Simulation summary

Crystal & Symmetry & Method & Remark & Result \\
\hline
Na2O2 & P-62m & HSE & - & calculated bandgap 3.95 eV \\
MnU4N5 & Immm & r²SCAN & the magnetic order is undecided & maximum local moment m$_{max}$ 2.23 μ_B; magnetisation μ$_{0M}$ 0.00 T; magnitude of the spin polarization at the Fermi level 0.0 % \\
NaMgBi & Pnma & GGA-PBE & - & V/N 28.7 Å³/atom \\
Ca$_{3}$NF$_{3}$ & Pm$\bar{3}$m, cubic & r2SCAN+rVV10 & - & V/N 15.4 Å³/atom \\